Simulation summary

Calculations on Sb replacing one Ni atom at a depth of 4.4 Å in Ni-terminated δ-Ni2Si(100) (b < a < c setting) with RPBE on rescaled rev-vdW-DF2 geometries (remark: the same calculation in rev-vdW-DF2 missed its lab check on pure metals; the clean slab may be magnetic; run without spin, though it may be magnetic) yield an energy to replace one nickel atom with antimony, referred to gaseous SbH3 less 3/2 H2 and to ferromagnetic solid nickel of 2.59 eV.